First-principles data

When Ga4MnO8Zn (F-43m) is calculated with r²SCAN, the net magnetic moment μ is 0.36 μ_B/atom.
When Al4Ga2Ti9 (Cm) is calculated with N12, the net magnetic moment μ is 0.00 μ_B/atom.